## RuCl4 adsorbed on Ru(0001) precovered with 9.8 O per nm², 1.02 nm² cell
rev-vdW-DF2 results
shortest bond from adsorbate Ru to surface Ru: 2.51 Å
shortest bond from adsorbate Cl to surface Ru: 2.36 Å
longest Ru-Cl bond length within the adsorbate: 2.43 Å